Simulation summary

- Zn + Tl system (two neutral atoms in free space), lowest state found, E(AB) − E(A) − E(B): scalar-relativistic ωB97M-V (remark: not checked against measurements; lacks spin-orbit coupling, which matters here) interaction energy (1.8 Å apart) 6.557 eV, interaction energy (2 Å apart) 2.742 eV, interaction energy (2.2 Å apart) 1.028 eV, interaction energy (2.4 Å apart) 0.263 eV, interaction energy (2.6 Å apart) -0.061 eV
- clean W(110), surface W atom (bonded to 10 W, and to S of the adsorbate; level with the adsorbate-free surface's top heavy atom; one of 2 alike) beside reacted HexSH (split into C6H13S (on W) and H (on W)), 0.88 nm⁻² coverage: r2SCAN ΔSCF on r2SCAN+rVV10 geometries (remark: its lab check passed, but had no case like this; other products may be lower) core-level W 4f7/2 binding energy (from the Fermi level, calibrated to one measured line) 31.16 eV, core-level W 4f7/2 binding-energy shift (relative to the substrate's own line) -0.23 eV, initial-state part of the W 4f7/2 shift (relative to the substrate's own line) -0.08 eV, final-state (screening) part of the W 4f7/2 shift (relative to the substrate's own line) -0.15 eV
- amorphous In-Ga-Zn oxide (In:Ga:Zn = 2:1:2), O atom (neighbours Ga at 1.87 Å (which has 4 O), Zn at 1.99 Å (4 O), In at 2.16 Å (6 O); 2.61 Å from the defect) at interstitial H (charge 0; as H on metal; nearest metals Zn at 1.7 Å, Zn at 2.8 Å, Ga at 2.9 Å, In at 3.2 Å and In at 3.3 Å): HSE06 on r2SCAN geometries (remark: a learned potential made the glass; the structure isn't a minimum in HSE06; this form is never the stable one in HSE06) isotropic ¹⁷O hyperfine coupling -27.1 MHz, principal ¹⁷O hyperfine value (smallest in size) -13.4 MHz, principal ¹⁷O hyperfine value (middle in size) -13.5 MHz, principal ¹⁷O hyperfine value (largest in size) -54.6 MHz
- Ruddlesden-Popper phase Sr5Ti4O13, (001) film clamped to the lattice of SrVO3, space group Ccce, the ideal Ruddlesden-Popper cell's axes a ≤ b: GGA-PBEsol (remark: the same calculation in PBEsol on the r2SCAN+rVV10 structure missed its lab check) optical permittivity along a 5.91, optical permittivity along b 5.91, optical permittivity along c 5.61
- the gas-phase reaction Ir(MeCp)(CO)2 + H2 → IrH(CO)2 + MeCpH: PBE0-D3(BJ) (remark: not checked against measurements) reaction enthalpy at 298 K 204.1 kJ/mol, reaction entropy at 298 K and 1 bar 71 J/(mol K)
- gaseous CuH(vtms), name: hydrido(vinyltrimethylsilane)copper: ωB97X-D3(BJ) Hirshfeld charge on the Cu atom 0.21 e, Hirshfeld charge on the lone H on the central Cu -0.28 e, Hirshfeld charge on the vinyltrimethylsilane ligand 0.07 e
- monoclinic P21/c HfO2 doped with 18.8% Ge on the cation sites, no applied stress, one SQS realization with cell contents Hf26Ge6O64: GGA-PBEsol (remark: not checked against measurements; the monoclinic phase is strongly distorted) calculated band gap (counting any defect levels) 3.42 eV
- amorphous Ga-Zn mixed oxide with a molar Ga-to-Zn ratio of 2:1, Ga atom (bonded to 4 O at 1.82 to 1.86 Å) (the higher in coupling of 2 such), defect-free quenched configuration #1: HSE06 on r2SCAN geometries (remark: such values missed their lab check; a learned potential made the glass) quadrupole coupling C_Q of ⁷¹Ga 13.5 MHz